Computed values

Compound	Space group	Theory	abs(C$_{Q}$) for Ba [MHz]	Highest Ba NQR frequency [MHz]	Main component V$_{zz}$ of the EFG tensor at Cu [×10²¹ V/m²]	η$_{Q}$(Cu)	abs(C$_{Q}$) for Cu [MHz]	Highest Cu NQR frequency [MHz]
NaBa$_{4}$CuO$_{4}$(CO$_{3}$)$_{2}$	I$\bar{4}$2m	DFT-r2SCAN	23.0	12.4	-8.76	0.00	46.6	23.3